crystal, symmetry, case, functional, result
PtSi2, "Fm-3m, cubic", in the unit cell of NiSi2, DFT (LDA), density of states within about 0.2 eV of the Fermi energy 0.275 states/eV per atom; mean carrier speed at the Fermi energy 5.753 10⁵ m/s
Ti3WZn2, P4/mmm, on the lattice of Ti3WAl2, DFT-r2SCAN, "density of states within about 0.2 eV of the Fermi energy 0.753 states/eV per atom; direction-averaged Drude plasma frequency 3.372 eV; Drude ħω_p (ab-plane component) 3.830 eV; c-axis Drude plasma frequency 2.183 eV; product of resistivity and electron mean free path, averaged over directions 14.36 10⁻¹⁶ Ω m²; in-plane ρ_0 × λ (⊥ c) 11.33 10⁻¹⁶ Ω m²"
PdPtTa2, "Amm2, orthorhombic", -, HISS, density of states within about 0.2 eV of the Fermi energy 0.521 states/eV per atom; mean carrier speed at the Fermi energy 3.979 10⁵ m/s
ScMnCo4, F-43m, on the lattice of YMnCo4, DFT-r2SCAN, density of states within about 0.2 eV of the Fermi energy 1.003 states/eV per atom; spin polarization near E_F -67.81 %; maximum spin magnetic moment on a single atom 3.974 μB
AuBa2In3, "Cm, monoclinic", -, PBEsol+D3(BJ), density of states within about 0.2 eV of the Fermi energy 0.680 states/eV per atom
ZrTaNb2N4, Pmm2, -, HSEsol+SOC, density of states within about 0.2 eV of the Fermi energy 0.295 states/eV per atom
CuAu2In, P4/mmm, -, MS0, density of states within about 0.2 eV of the Fermi energy 0.286 states/eV per atom; mean carrier speed at the Fermi energy 12.17 10⁵ m/s
Cr3Si-type PtV3, -, -, BLYP, density of states within about 0.2 eV of the Fermi energy 1.579 states/eV per atom